Calculated properties

Compound  Case  Theory  Remark  NH binding energy (positive = bound) vs. the free radical, charge state +1 before and after [eV]  NH binding energy (positive = bound) vs. the free radical, charge state 0 before and after [eV]  E_bind relative to a free NH radical (Fermi energy at the CBM of amorphous InGaZnO4, positive for exothermic binding) [eV]
an O vacancy with added NH near the interface of amorphous SiO2 on amorphous InGaZnO4 (model 2)  6.6 Å into the amorphous InGaZnO4 from interface 1  HISS  one site in one model; the passivant doesn't stay bonded at the defect; not checked against measurements  4.77  5.91  5.91